Calculations on Mo3Cu [P2/m, No. 10] with r²SCAN yield a mean distance from the Cu site to its 14 nearest neighbours of 2.851 Å.

Calculations on Ru3Cu2Al5 [P2/m, No. 10] with r²SCAN yield a mean distance from the Cu site to its 14 nearest neighbours of 2.755 Å.